Task: estimate the HSE06 hybrid DFT result for Sr2SiAs2TeO12 (C2/m, #12).
Answer: formation energy -2.0 eV per atom

Q: What does r2SCAN meta-GGA give for L10 FePd (P4/mmm, #123)?
A: The density is 9.84 g/cm³, the energy above competing phases is 3 meV/atom, the cohesive energy is 4.50 eV/atom and the states at Fermi level is 0.61 per eV per atom.

Q: What does r2SCAN+rVV10 give for Y2CI2 (P-3c1, #165)?
A: The magnetic moment is 0.0 μB per atom.

Task: estimate the r2SCAN meta-GGA result for LaAgO2 (R-3m).
Answer: electron mass in the lightest direction 0.63 mₑ, electron mass in the heaviest direction 0.98 mₑ, electrons' distance to the next band at their edge 2.07 eV, electrons' least distance to the next band, among the states near their edge 1.94 eV, distance from the electrons' edge to the other spin's 0.00 eV and hole mass in the lightest direction 3.30 mₑ

Q: What does r2SCAN meta-GGA give for Nb31Se4S4 (C2/m)?
A: The shear modulus is 39 GPa and the Young's modulus is 103 GPa.

Task: estimate the r2SCAN+U+rVV10 result for LiVF6 (P2_1, #4).
Answer: magnetic moment 0.0 μB per atom

Task: estimate the r2SCAN+rVV10 result for K3TlSnS4 (P-43n, #218).
Answer: magnetic moment 0.0 μB per atom

Task: estimate the r2SCAN meta-GGA result for HfTaNb4Ge6Sb5Te (P4mm).
Answer: volume 19 Å³ per atom